Computed values

H interstitial in amorphous In-Ga-O (In:Ga = 1:5), site average; HISS (remark: a learned potential made the glass; not checked against measurements; in r2SCAN it would probably ionise first at some sites); lowest barrier for a single H hop between metal atoms, charge state -1 0.87 eV
β-Si3N4(0001) with 6.0 surface NH2 and 6.0 surface NH species per square nanometre, reaction N-H* + ZnEt2 → N-ZnEt* + C2H6 (first ligand exchange), surface supercell of 1.50 nm²; r2SCAN+rVV10; length of the newly formed Zn-N bond in the product 1.82 Å
amorphous GeO2, reaction Ge-O + HF → Ge-F + H-O of one molecule with one Ge-O bond, at one 1.76 Å bond picked for a low transition state, with the attacked Ge bonded to 4 O, and the leaving O to 2 Ge at an angle of 110° to the bond; transition-state theory on r2SCAN+rVV10 (remark: not checked against measurements; a learned potential made the glass; other bonds change too; the attacked bond doesn't fully break; no tunnelling or back reaction); common logarithm of the preexponential factor A in s⁻¹ (T = 900 °C, zero-point contribution included) 13.3
Al1 Ni1 (No. 221), isolated [100] wire in vacuum, 0.79 nm in diameter,, 12 atoms per unit cell, composition Al6Ni6; RPBE on rescaled r2SCAN geometries (remark: functionals differ widely on its moments; its moments gain little, and may vanish with more k-points); maximum atomic magnetic moment 0.00 μB
germanium-doped ZrO2 in the polar Pca2_1 phase, Ge on 9.38% of cation sites, stress-free, Zr29Ge3O64 SQS supercell, one configuration; r2SCAN+rVV10 (remark: the polar phase is strongly distorted); volume per cation 33.77 Å3; average polar anion displacement relative to the fluorite structure 0.199 Å
lone F adatom on free-standing phosphorene-like (puckered) monolayer SnS; HSE06 (remark: such sites, shapes and spins missed their lab check); net spin polarization N_↑ − N_↓ in the +1 charge state 0.0 μB; dNN(F–Sn), q = +1 1.91 Å; vertical height of F above the outermost atomic layer of the monolayer, charge state +1 1.26 Å; Bader charge on F (q = +1) -0.72 e; net spin polarization N_↑ − N_↓ in the 0 charge state 1 μB; dNN(F–Sn), q = 0 1.97 Å
Be2 Cu1 (No. 227); PBEsol (remark: not checked against measurements); ballistic conductance per unit area across the (001) plane 0.576 ×10¹⁵ S/m²; ballistic conductance per unit area across the (110) plane 0.562 ×10¹⁵ S/m²; ballistic conductance per unit area across the (111) plane 0.554 ×10¹⁵ S/m²; direction-averaged specific Sharvin conductance 0.565 ×10¹⁵ S/m²
antipolar o-HfO2 (Pbca) with 6.25% Al cation substitution compensated by 1.56% vacancies on the O sublattice, coherent with the (001) plane of the polar phase at -1% biaxial strain, in its own most stable orientation, one SQS supercell (Hf30Al2O63); HSE06 on r2SCAN+rVV10 geometries (remark: not checked against measurements); calculated band gap (counting any defect levels) 5.35 eV
reaction SiH2N(C(CH3)(NCH(CH3)2))(CH(CH3)2)* → SiHN(C(CH3)(NCH(CH3)2))(CH(CH3)2)* + H* on Ni/Si-terminated NiSi(010) (axes b < a < c); optB88-vdW//rev-vdW-DF2 (remark: not checked against measurements); ΔEr (each adsorbed species calculated separately) -0.07 eV
RuH* + * → Ru* + H* on Al-terminated RuAl(100), with * a surface site; optB88-vdW//rev-vdW-DF2 (remark: this method puts whole depositions too far uphill); ΔEr (each adsorbed species calculated separately) 0.14 eV
solid Ga2(C10H22N2O2)(Me)4 (C10H22N2O2 has SMILES CC(C)(C)N([O-])CCN([O-])C(C)(C)C), molecular crystal, SG C2/c, 2 f.u./primitive cell; rev-vdW-DF2; mean bond length ⟨d(Ga–O)⟩ 1.934 Å; mean bond length ⟨d(Ga–C)⟩ 1.981 Å; mean bond length ⟨d(Ga–N)⟩ 2.116 Å; shortest non-bonded C...H distance between molecules 2.74 Å; closest intermolecular H···H contact 2.29 Å; shortest non-bonded O...C distance between molecules 3.35 Å
gaseous SiCl(NCMe), name: (acetonitrile)chlorosilicon; ωB97M-V//ωB97X-D3(BJ) (remark: not checked against measurements); adiabatic electron affinity (AEA) 1.48 eV